First-principles data

LiCoF4 [P21/c] | r²SCAN+U | E_form -2.52 eV/atom
Al2TiCl8 [C2/c] | r²SCAN+U+rVV10 | E_form -1.78 eV/atom
trigonal Fe2Cs3Cl9 [P-3m1] | r²SCAN+U+rVV10 | E_form -1.67 eV/atom
rhombohedral PdMgSr3O6 [R-3c] | DFT (r2SCAN) | E_form -2.45 eV/atom
cubic Mg4P6ON12 [I-43m] | DFT (r2SCAN) | E_form -1.08 eV/atom
YCuP2 [P4/nmm] | DFT (r2SCAN) | E_form -0.99 eV/atom
LiHSO4 [P21/c] | r²SCAN+rVV10 | E_form -1.67 eV/atom; vs measured: formation enthalpy = -1143 kJ/mol
triclinic Na2Cu2Si4O11·2H2O [P-1] | DFT (r2SCAN) | E_form -2.07 eV/atom
BaSrAg2As2 [P-3m1] | r²SCAN+rVV10 | E_form -0.94 eV/atom
full-Heusler SnPd2Lu | DFT (r2SCAN) | E_form -0.89 eV/atom
orthorhombic ordered MgTe0.75S0.25 [Pmm2] | r²SCAN+rVV10 | E_form -1.15 eV/atom
La2SiO4(CN2) [P-1] | DFT (r2SCAN) | E_form -2.60 eV/atom
tetragonal MnMg3O4 [I4/mmm] | r²SCAN+U | E_form -2.75 eV/atom
monoclinic La2P3N7 [C2/c] | DFT (r2SCAN) | E_form -1.26 eV/atom
monoclinic Sm2SCl4 [C2/c] | DFT (r2SCAN) | E_form -2.60 eV/atom
orthorhombic ZnBaF5 [Immm] | DFT (r2SCAN) | E_form -2.84 eV/atom